Calculated properties

Hf3PtS8 (P-3m1) by rev-vdW-DF2 => conduction-band effective mass 0.56 m0